{"formula": "Ta3Ru2Al", "sg": "No. 123", "case": "(110) surface plane, 4.2 Å thin film", "xc": "HSE12s+SOC", "density of states within about 0.2 eV of the Fermi level [states/eV per atom]": 0.772}